Relaxed structures from a DFT study of interstitial H near the interface of Al2O3 on In-terminated InAs(001)

They can include metastable forms and reference structures, such as a clean host or a free molecule. Learned potentials proposed many of the starting structures, and made any amorphous part.

A periodic cell (Al62As40H3In48O104, charge -1), relaxed in r2SCAN:
257
Lattice="12.2171 0 0 0 12.2171 0 -0.1269 -0.2775 28.9809" pbc="T T T"
In 2.609 0.61 0.408
In 12.021 9.121 0.542
In 6.227 8.738 0.569
In 8.996 6.225 0.655
In 9.284 11.736 0.716
In 6.185 3.105 0.795
As 1.722 3.162 1.148
As 4.321 7.285 1.607
As 1.544 10.736 1.761
As 10.667 1.343 1.935
As 4.697 1.335 2.001
As 7.432 10.553 2.049
As 7.577 4.722 2.24
As 10.692 7.534 2.151
H 1.138 5.138 2.561
In 3.122 9.075 3.17
In 3.115 2.833 3.437
In 9.186 3.017 3.427
In 0.032 12.083 3.45
In 5.847 6.236 3.486
In 9.079 9.072 3.496
In 0.087 6.075 3.56
In 6.134 12.15 3.626
As 4.494 10.571 4.943
As 1.471 1.46 4.981
As 7.663 1.526 5.022
As 10.695 4.525 4.986
As 4.416 4.561 4.961
As 7.517 7.6 5.024
As 1.571 7.729 4.956
As 10.628 10.636 4.982
In 6.011 3.033 6.439
In 9.075 6.018 6.433
In 9.136 -0.053 6.522
In 12.162 2.981 6.499
In 2.943 6.113 6.505
In 6.031 9.132 6.525
In 12.165 9.107 6.477
In 2.993 12.118 6.453
As 4.53 1.441 7.967
As 10.641 1.474 8.043
As 1.452 4.519 8.018
As 7.552 4.523 7.988
As 10.613 7.535 7.969
As 4.556 7.555 8.04
As 1.461 10.636 8.006
As 7.57 10.655 8.041
In 12.152 -0.081 9.516
In 2.993 2.961 9.477
In 9.063 2.996 9.502
In 12.072 5.976 9.522
In 3.036 9.135 9.476
In 9.087 9.055 9.491
In 6.045 -0.032 9.555
In 6.054 6.006 9.561
As 1.497 7.527 10.873
As 1.445 1.456 11.029
As 4.535 4.413 11.042
As 10.62 10.595 10.996
As 7.564 1.514 11.082
As 10.568 4.442 11.116
As 7.596 7.528 11.066
As 4.496 10.669 11.067
In 2.944 5.985 12.408
In 0.031 9.054 12.374
In 9.11 -0.071 12.498
In 6.022 9.064 12.518
In 2.975 0.01 12.588
In 12.096 2.862 12.6
In 9.102 6.029 12.649
In 6.018 2.952 12.684
As 4.38 7.539 13.909
As 10.843 7.54 13.916
As 1.444 4.461 13.991
As 1.413 10.619 13.985
As 7.494 10.705 13.951
As 10.654 1.269 14.211
As 7.467 4.573 14.23
As 4.473 1.418 14.253
In 9.204 9.183 15.142
In 8.777 2.63 15.393
In 3.183 3.307 15.535
In -0.007 5.96 15.527
In 2.929 9.162 15.509
In 5.7 6.026 15.629
H 8.217 7.748 15.63
In 11.996 11.702 15.726
In 5.893 11.894 15.734
O 7.209 1.349 16.022
O 4.731 10.106 16.124
O 10.996 9.923 16.25
O 4.005 5.023 16.524
O 10.836 5.12 16.709
O 6.373 7.554 16.923
O 1.379 6.7 16.985
O 3.765 7.709 17.12
O 1.186 0.07 17.221
Al 5.15 8.773 17.21
O 2.387 2.602 17.337
O 8.284 9.832 17.252
O 8.951 2.685 17.439
O 1.75 9.626 17.477
Al 3.026 6.108 17.599
O 9.728 7.736 17.572
Al 7.942 8.094 17.559
Al 9.771 5.959 17.725
Al 7.266 1.358 17.785
O 11.468 1.786 17.786
Al 10.736 9.196 17.827
Al 0.934 1.674 17.933
O 8.127 5.342 17.858
O 6.029 0.069 17.961
Al 1.333 8.068 18.113
O 8.672 0.468 18.447
Al 1.861 11.143 18.377
Al 8.66 10.96 18.528
Al 8.214 3.779 18.593
O 5.69 9.624 18.608
Al 9.994 1.76 18.709
O 6.727 2.787 18.736
O 10.422 10.658 18.783
O 2.607 4.85 18.949
O 11.99 8.44 18.874
O 3.429 11.5 18.904
Al 2.941 3.117 18.954
Al 5.1 11.236 19.008
O 2.441 7.323 19.271
O 7.563 7.722 19.287
O 5.497 5.119 19.42
O 10.05 5.902 19.46
O 1.603 2.114 19.598
Al 6.394 6.491 19.845
O 9.219 3.051 19.875
O 0.779 11.52 19.858
Al 5.783 3.535 20.036
O 8.022 10.23 19.953
O 4.236 2.61 20.064
Al 11.187 11.507 20.131
Al 6.564 9.144 20.185
O 10.618 0.934 20.295
O 0.245 6.16 20.304
O 5.277 7.796 20.327
Al 1.949 5.673 20.417
O 11.569 3.377 20.474
Al 11.147 5.021 20.501
Al 11.622 7.795 20.515
Al 3.569 7.889 20.51
Al 9.084 6.6 20.827
O 5.536 10.751 20.783
O 9.883 8.156 20.932
Al 0.857 2.795 21.049
O 7.48 6.048 21.196
O 2.967 9.401 21.163
Al 1.533 -0.075 21.395
Al 10.103 2.381 21.364
Al 8.919 9.72 21.418
O 6.716 3.567 21.539
O 3.107 6.495 21.475
O 10.584 10.538 21.49
O 3.288 0.054 21.599
O 5.94 1.051 21.608
Al 4.236 1.6 21.612
O 1.737 4.228 21.582
O 10.145 5.519 21.844
O 0.281 8.29 21.887
O 7.345 8.785 21.918
Al 4.066 10.609 21.927
O 0.826 1.382 22.088
Al 6.571 11.7 22.245
O 8.776 1.645 22.336
Al 1.651 9.302 22.448
O 0.838 10.916 22.432
O 8.255 11.122 22.372
Al 7.08 2.147 22.552
Al 7.103 5.126 22.672
O 3.881 2.679 22.889
O 10.985 2.957 22.92
Al 4.053 6.388 22.934
O 5.304 5.146 22.968
O 4.822 7.91 23.135
Al 11.414 10.741 23.054
O 5.306 10.967 23.198
Al 8.975 0.166 23.446
Al 1.549 4.613 23.373
O 0.143 5.611 23.406
Al 6.53 8.142 23.37
O 10.836 0.183 23.485
O 8.503 4.352 23.473
O 2.988 10.281 23.528
Al 12.065 1.677 23.62
Al 10.461 4.963 23.561
O 7.137 0.563 23.751
Al -0.004 7.428 23.78
O 1.756 8.162 23.755
Al 4.822 3.704 23.89
O 7.232 6.6 23.922
O 6.407 2.847 24.128
O 2.923 5.57 24.053
O 11.447 9.34 24.104
O 1.119 3.139 24.229
O 10.444 6.715 24.261
Al 4.13 11.267 24.439
O 3.878 0.612 24.998
Al 2.563 9.117 25.023
O 6.537 9.052 24.963
O 8.86 11.369 24.998
Al 8.383 3.632 25.07
O 0.599 0.912 25.176
Al 6.647 1.275 25.312
O 10.1 4.154 25.309
O 4.528 4.403 25.541
Al 7.411 10.467 25.541
O 0.365 7.561 25.636
Al 7.223 6.354 25.705
O 8.25 2.002 25.846
Al 1.312 2.442 25.818
Al 3.614 5.986 25.75
O 3.454 7.783 25.795
Al 11.9 9.261 25.846
O 4.142 10.127 25.781
O 1.355 10.146 25.886
Al 10.35 6.867 25.991
O 7.265 4.581 26.123
Al 5.105 8.461 26.133
O 6.29 11.743 26.108
O 5.601 6.757 26.284
O 11.313 10.925 26.341
Al 0.633 11.749 26.314
O 5.591 2.103 26.493
O 8.629 7.056 26.471
Al 4.024 1.314 26.55
Al 9.642 11.161 26.605
Al 5.73 3.864 26.714
O 2.782 2.488 26.76
Al 10.961 4.054 26.829
O 10.593 8.443 26.79
O 2.299 5.593 26.933
O 0.235 3.153 26.977
O 11.413 5.745 27.009
O 8.32 9.986 26.965
Al 0.793 6.634 27.091
Al 5.002 10.966 27.132
Al 8.729 1.827 27.594
Al 9.039 8.566 27.733
O 5.492 9.373 27.697
O 3.999 0.014 27.778
O 9.439 0.217 27.765
O 0.892 0.325 27.856
O 10.098 2.894 27.856
H 9.255 5.094 28.207
In 2.885 4.064 28.276
O 5.019 4.063 28.305
O 0.903 7.717 28.398
O 7.437 1.878 28.676
In 11.82 1.861 28.697
O 7.968 7.757 28.928
O 10.058 9.745 28.874

A periodic cell (Al62As40H3In48O104, charge +1), relaxed in r2SCAN:
257
Lattice="12.2171 0 0 0 12.2171 0 -0.1269 -0.2775 28.9809" pbc="T T T"
O 10.128 10.038 0.003
In 2.709 0.198 0.331
In 6.321 8.716 0.43
In 11.923 9.009 0.422
In 8.96 6.121 0.526
In 6.199 2.944 0.591
In 9.164 11.843 0.598
As 1.336 4.099 1.435
As 4.577 7.005 1.374
As 1.415 10.591 1.753
As 10.677 1.317 1.9
As 4.411 1.501 1.867
H 3.537 8.017 1.854
As 10.636 7.411 2.041
As 7.364 10.561 1.969
As 7.548 4.569 2.103
In 0.051 5.783 3.197
In 2.835 2.986 3.346
In 9.148 2.936 3.381
In 9.043 9.029 3.375
In 12.178 12.066 3.448
In 5.91 12.165 3.412
In 5.898 5.987 3.522
In 2.701 9.288 3.609
As 1.457 1.4 4.943
As 7.553 1.409 4.874
As 10.712 4.423 4.883
As 1.437 7.384 4.857
As 7.501 7.539 4.919
As 10.595 10.528 4.91
As 4.368 4.431 4.955
As 4.503 10.57 4.966
In 9.085 5.956 6.345
In 6.008 2.919 6.413
In 12.096 8.945 6.411
In 9.058 12.073 6.422
In 12.128 2.889 6.474
In 2.956 5.992 6.534
In 6.04 9.025 6.507
In 2.963 12.108 6.49
As 7.556 4.455 7.902
As 10.57 7.44 7.948
As 1.416 10.519 7.906
As 4.52 1.392 7.978
As 10.567 1.383 7.96
As 1.411 4.429 7.997
As 4.527 7.5 8.01
As 7.544 10.584 7.999
In 12.104 12.047 9.441
In 2.964 2.906 9.493
In 9.046 2.934 9.472
In 6.059 5.935 9.518
In 12.059 5.906 9.523
In 9.065 8.998 9.481
In 3.005 9.089 9.461
In 6.032 12.111 9.557
As 1.484 7.471 10.852
As 1.401 1.368 10.977
As 4.528 4.371 11.012
As 7.573 7.469 11.037
As 10.606 10.535 10.97
As 7.551 1.459 11.056
As 10.548 4.378 11.093
As 4.472 10.607 11.052
In 2.954 5.952 12.408
In 0.026 9.005 12.369
In 9.102 -0.121 12.491
In 6.011 9.01 12.522
In 2.95 -0.037 12.577
In 12.091 2.804 12.587
In 9.096 5.986 12.64
In 6.01 2.909 12.672
As 4.375 7.502 13.924
As 10.832 7.503 13.909
As 7.487 10.66 13.944
As 1.439 4.424 13.969
As 1.403 10.574 13.983
As 10.648 1.223 14.199
As 4.452 1.389 14.23
As 7.458 4.535 14.211
In 9.207 9.155 15.166
In 8.777 2.599 15.384
In 3.183 3.293 15.535
In 0.007 5.941 15.528
In 2.926 9.142 15.533
H 8.231 7.711 15.637
In 5.725 6.005 15.652
In 12.002 11.677 15.74
In 5.887 11.882 15.728
O 7.2 1.334 16.009
O 4.735 10.091 16.122
O 10.998 9.902 16.264
O 4.005 5.015 16.517
O 10.878 5.108 16.737
O 6.386 7.547 16.932
O 1.385 6.712 16.985
O 3.776 7.705 17.135
O 1.188 0.07 17.224
Al 5.165 8.767 17.217
O 2.383 2.612 17.341
O 8.305 9.807 17.267
O 8.932 2.672 17.429
O 1.742 9.627 17.478
Al 3.029 6.107 17.591
O 9.745 7.724 17.589
Al 7.955 8.066 17.587
Al 9.793 5.947 17.733
Al 7.257 1.363 17.78
O 11.456 1.772 17.79
O 8.143 5.34 17.813
O 6.008 0.081 17.943
Al 0.926 1.679 17.931
Al 10.733 9.195 17.854
Al 1.323 8.073 18.126
Al 1.854 11.143 18.39
O 8.657 0.465 18.45
Al 8.667 10.957 18.53
Al 8.209 3.787 18.576
O 5.707 9.628 18.61
Al 9.98 1.756 18.713
O 6.718 2.795 18.738
O 10.429 10.668 18.801
O 11.996 8.461 18.915
O 3.422 11.475 18.93
Al 2.934 3.134 18.962
O 2.606 4.871 18.953
Al 5.1 11.24 18.998
O 2.427 7.352 19.296
O 7.571 7.711 19.318
O 5.51 5.136 19.438
O 10.022 5.89 19.476
O 1.594 2.121 19.595
O 9.203 3.05 19.866
Al 6.378 6.512 19.898
O 0.78 11.531 19.88
O 8.037 10.229 19.958
O 4.227 2.644 20.088
Al 5.791 3.548 20.052
Al 6.572 9.166 20.197
Al 11.188 11.52 20.153
O 10.614 0.946 20.312
O 0.235 6.187 20.337
Al 1.944 5.699 20.421
O 5.271 7.83 20.359
O 11.55 3.399 20.475
Al 11.134 5.046 20.526
Al 3.559 7.921 20.527
Al 11.641 7.829 20.567
Al 9.07 6.626 20.83
O 5.549 10.793 20.769
Al 0.835 2.799 21.034
O 9.898 8.171 20.956
O 7.469 6.083 21.245
O 2.977 9.423 21.229
Al 1.537 -0.053 21.411
Al 10.099 2.409 21.364
Al 8.931 9.744 21.432
O 3.099 6.521 21.492
O 10.609 10.548 21.529
O 3.293 0.091 21.623
Al 4.225 1.65 21.64
O 6.698 3.593 21.577
O 1.722 4.23 21.57
O 5.926 1.095 21.655
O 10.123 5.536 21.868
O 7.358 8.818 21.935
Al 4.087 10.658 21.92
O 0.304 8.283 21.968
O 0.84 1.409 22.11
Al 6.597 11.744 22.237
O 8.278 11.179 22.348
O 8.777 1.693 22.353
Al 1.667 9.341 22.512
O 0.85 10.94 22.465
Al 7.076 2.183 22.6
Al 7.1 5.156 22.713
O 3.829 2.711 22.933
O 11.001 2.989 22.93
Al 4.047 6.421 22.947
O 5.292 5.182 22.989
Al 11.427 10.777 23.098
O 4.832 7.932 23.18
O 5.356 10.953 23.175
Al 1.512 4.58 23.348
Al 8.989 0.216 23.439
O 0.141 5.616 23.407
Al 6.548 8.167 23.384
O 10.868 0.232 23.515
O 8.479 4.349 23.512
Al 10.459 4.968 23.577
O 3.013 10.392 23.592
Al 12.088 1.71 23.653
O 7.159 0.59 23.784
Al 0.022 7.434 23.779
O 1.795 8.226 23.844
Al 4.797 3.747 23.901
O 2.859 5.574 24.019
O 7.245 6.631 23.97
O 6.345 2.862 24.18
O 11.497 9.381 24.175
O 1.093 3.151 24.292
O 10.479 6.738 24.287
Al 4.246 11.329 24.439
O 8.95 11.361 24.944
O 6.592 9.097 24.963
O 4.448 0.702 25.062
Al 8.367 3.635 25.112
Al 2.694 9.17 25.058
O 0.681 0.903 25.247
Al 6.503 1.293 25.321
O 10.096 4.142 25.333
O 4.519 4.529 25.546
Al 7.505 10.489 25.523
Al 3.409 5.952 25.694
O 0.36 7.514 25.68
Al 7.353 6.42 25.759
O 3.586 7.745 25.782
O 4.222 10.161 25.769
O 8.189 2.017 25.89
Al 1.336 2.473 25.896
Al 12.009 9.277 25.889
Al 10.487 6.914 26.017
O 1.461 10.138 26.008
O 7.287 4.637 26.149
Al 5.226 8.444 26.156
O 6.456 11.754 26.207
O 11.414 10.923 26.409
Al 0.716 11.771 26.407
O 8.782 7.132 26.482
Al 9.735 11.193 26.531
Al 4.103 1.413 26.637
O 5.89 6.892 26.562
O 5.665 2.239 26.7
Al 5.705 4.036 26.741
O 2.782 2.439 26.809
Al 10.913 4.035 26.869
O 8.45 9.989 26.923
O 0.179 3.106 27.038
O 2.266 5.602 26.995
O 10.77 8.448 26.967
O 11.409 5.716 27.079
Al 5.117 10.996 27.096
Al 0.767 6.597 27.154
Al 8.739 1.785 27.588
O 4.054 -0.013 27.746
O 9.573 0.237 27.693
Al 9.117 8.584 27.746
O 5.52 9.418 27.704
O 10.047 2.917 27.943
O 0.975 0.334 28.003
H 9.069 5.031 28.036
O 5.052 4.201 28.377
O 0.996 7.584 28.528
O 7.571 1.513 28.836
In 11.89 1.979 28.79
In 3.078 4.858 28.834
O 8.053 7.739 28.927

A periodic cell (Al62As40H3In48O104, charge +1), relaxed in r2SCAN:
257
Lattice="12.2171 0 0 0 12.2171 0 -0.1269 -0.2775 28.9809" pbc="T T T"
In 2.683 0.116 0.358
In 11.912 9.001 0.408
In 8.917 6.137 0.519
In 6.314 8.856 0.465
In 6.123 3.034 0.705
In 9.283 11.78 0.681
As 1.365 4.097 1.442
As 1.362 10.574 1.779
As 10.714 1.321 1.93
As 4.402 1.45 1.882
As 10.612 7.416 2.025
As 4.624 7.561 1.999
As 7.416 10.625 2.016
As 7.566 4.599 2.148
H 5.431 8.413 2.985
In 0.042 5.838 3.24
In 2.855 2.957 3.346
In 9.15 2.915 3.394
In 9.042 9.016 3.424
In 2.861 9.101 3.352
In -0.016 12.061 3.493
In 5.893 12.149 3.488
In 5.999 5.927 3.69
As 1.469 7.423 4.843
As 7.556 1.411 4.904
As 10.723 4.412 4.885
As 4.426 10.538 4.949
As 10.602 10.528 4.936
As 1.472 1.41 4.971
As 4.36 4.395 4.998
As 7.565 7.541 5.032
In 9.153 5.954 6.411
In 12.133 8.947 6.406
In 9.065 12.073 6.447
In 6.014 2.905 6.458
In 12.14 2.894 6.491
In 2.941 6.001 6.528
In 6.015 9.067 6.503
In 2.98 12.096 6.493
As 7.574 4.455 7.921
As 1.426 10.525 7.92
As 4.521 1.378 8.004
As 10.578 1.387 7.974
As 1.419 4.435 8.013
As 4.532 7.499 8.003
As 10.624 7.457 7.983
As 7.543 10.588 8.014
In 2.973 2.907 9.502
In 9.056 2.933 9.489
In 6.062 5.941 9.518
In 9.073 8.998 9.482
In 3.015 9.084 9.462
In 12.116 12.046 9.451
In 12.081 5.906 9.553
In 6.042 12.113 9.577
As 1.502 7.475 10.871
As 1.411 1.369 10.987
As 4.539 4.372 11.018
As 7.583 7.468 11.038
As 10.61 10.537 10.975
As 7.559 1.464 11.072
As 10.557 4.377 11.108
As 4.478 10.603 11.058
In 2.962 5.945 12.415
In 0.028 9.006 12.372
In 9.113 -0.117 12.495
In 6.022 9.011 12.516
In 2.963 -0.036 12.582
In 12.1 2.801 12.594
In 9.099 5.985 12.646
In 6.016 2.912 12.683
As 4.384 7.505 13.915
As 10.836 7.503 13.911
As 7.492 10.665 13.939
As 1.446 4.418 13.977
As 1.408 10.576 13.98
As 10.653 1.227 14.206
As 4.465 1.383 14.241
As 7.461 4.539 14.224
In 9.211 9.162 15.155
In 8.782 2.603 15.39
In 3.189 3.283 15.541
In 0.006 5.933 15.527
In 2.935 9.142 15.519
In 5.711 6.009 15.645
H 8.226 7.726 15.637
In 12.01 11.681 15.732
In 5.904 11.873 15.738
O 7.211 1.33 16.023
O 4.741 10.09 16.121
O 11.001 9.907 16.254
O 4.008 5.006 16.524
O 10.855 5.116 16.725
O 6.383 7.543 16.93
O 1.387 6.694 16.983
O 3.775 7.696 17.116
O 1.192 0.065 17.222
Al 5.159 8.763 17.215
O 2.4 2.594 17.35
O 8.279 9.829 17.253
O 8.953 2.677 17.434
O 1.757 9.621 17.479
Al 3.031 6.098 17.599
O 9.739 7.74 17.578
Al 7.951 8.087 17.568
Al 9.794 5.963 17.738
Al 7.275 1.353 17.791
O 11.481 1.793 17.796
Al 10.75 9.193 17.839
Al 0.945 1.669 17.947
O 8.15 5.348 17.869
O 6.04 0.059 17.965
Al 1.338 8.061 18.114
Al 1.867 11.139 18.382
O 8.684 0.468 18.454
Al 8.665 10.959 18.526
Al 8.23 3.779 18.589
O 5.677 9.614 18.623
Al 10.005 1.761 18.712
O 6.746 2.784 18.749
O 10.428 10.656 18.79
O 12.004 8.441 18.891
O 3.433 11.497 18.916
Al 2.957 3.116 18.962
O 2.619 4.849 18.96
Al 5.104 11.234 19.012
O 2.452 7.325 19.271
O 7.568 7.729 19.296
O 5.515 5.122 19.434
O 10.079 5.926 19.474
O 1.62 2.112 19.619
O 9.25 3.068 19.871
Al 6.407 6.496 19.861
O 0.783 11.533 19.861
Al 5.807 3.539 20.048
O 8.026 10.24 19.957
O 4.255 2.62 20.074
Al 11.192 11.515 20.134
Al 6.574 9.148 20.189
O 10.636 0.946 20.305
O 0.267 6.167 20.333
Al 1.971 5.678 20.43
O 5.291 7.798 20.365
O 11.592 3.385 20.515
Al 11.164 5.029 20.512
Al 11.631 7.797 20.531
Al 3.578 7.904 20.502
Al 9.102 6.609 20.839
O 5.545 10.76 20.797
O 9.894 8.169 20.947
Al 0.888 2.805 21.07
O 7.499 6.056 21.208
O 2.975 9.405 21.181
Al 1.533 -0.049 21.396
Al 10.136 2.401 21.369
Al 8.927 9.734 21.421
O 3.124 6.516 21.483
O 10.585 10.562 21.507
O 3.29 0.073 21.601
O 5.963 1.072 21.619
Al 4.253 1.609 21.61
O 6.737 3.578 21.562
O 1.766 4.236 21.609
O 10.157 5.518 21.858
O 0.267 8.29 21.928
O 7.356 8.8 21.918
Al 4.066 10.635 21.925
O 0.85 1.407 22.134
Al 6.576 11.717 22.245
O 8.806 1.67 22.337
O 0.839 10.931 22.426
O 8.257 11.136 22.383
Al 1.65 9.318 22.456
Al 7.104 2.159 22.571
Al 7.131 5.128 22.68
O 3.892 2.669 22.904
Al 4.081 6.4 22.929
O 11.008 2.991 22.967
O 5.327 5.155 22.984
Al 11.423 10.772 23.063
O 4.839 7.919 23.204
O 5.281 11.052 23.211
Al 9.005 0.193 23.428
Al 1.573 4.62 23.395
O 0.164 5.612 23.434
Al 6.559 8.142 23.358
O 10.87 0.219 23.508
O 8.519 4.352 23.513
O 2.972 10.314 23.531
Al 10.494 4.954 23.57
Al 12.087 1.707 23.668
O 7.177 0.592 23.771
Al 0.006 7.435 23.773
O 1.745 8.201 23.788
Al 4.832 3.707 23.885
O 7.268 6.609 23.914
O 2.939 5.603 24.049
O 6.404 2.845 24.162
O 11.444 9.4 24.151
O 1.164 3.164 24.309
O 10.466 6.725 24.265
Al 4.08 11.34 24.428
O 6.577 9.074 24.935
Al 2.581 9.155 25.029
O 8.915 11.393 24.979
O 3.777 0.635 25.104
Al 8.412 3.66 25.116
O 0.588 0.963 25.295
Al 6.681 1.313 25.332
O 10.13 4.161 25.361
O 4.497 4.39 25.538
Al 7.454 10.495 25.483
Al 3.625 6.008 25.728
Al 7.251 6.37 25.688
O 0.34 7.57 25.651
O 4.174 10.146 25.731
O 3.45 7.807 25.81
O 8.265 2.042 25.908
Al 1.352 2.48 25.904
Al 11.929 9.296 25.868
O 1.387 10.181 25.947
Al 10.408 6.892 25.993
Al 5.121 8.464 26.042
O 7.255 4.603 26.141
O 6.335 11.769 26.084
O 5.61 6.762 26.237
O 8.668 7.086 26.444
Al 0.663 11.789 26.409
O 11.354 10.941 26.458
Al 4.034 1.328 26.643
O 5.606 2.112 26.554
Al 9.664 11.189 26.583
Al 5.702 3.896 26.707
Al 10.983 4.068 26.883
O 2.31 5.606 26.91
O 10.643 8.453 26.862
O 8.346 9.998 26.923
O 2.78 2.481 26.961
O 0.304 3.222 27.093
O 11.423 5.764 27.061
Al 0.817 6.637 27.081
Al 5.067 10.955 27.056
Al 8.773 1.841 27.639
O 5.512 9.36 27.628
Al 9.029 8.567 27.693
O 4.068 -0.056 27.802
O 9.441 0.218 27.758
O 10.162 2.889 27.932
O 0.994 0.37 27.987
H 9.092 5.002 28.058
O 4.969 4.097 28.31
In 2.826 4.157 28.344
O 0.983 7.688 28.416
O 7.498 1.805 28.763
In 11.961 2.021 28.859
O 7.955 7.716 28.867
O 9.974 9.713 28.926
